Calculated properties

Formula & Symmetry & Functional & Volume [Å³/atom] \\
\hline
ZnC2O4 & #14 & r²SCAN+rVV10 & 10 \\